DFT results

formula, symmetry, theory, remark, alloy formation enthalpy from the C2 parent compounds GeSiO₄ and GeSnO₄ [meV per atom]
Ge₂SnSiO₈, "P1, #1", MACE-MPA-0 (machine-learned potential), doubtful: the cell and its end members may not have kept one structure, -2.227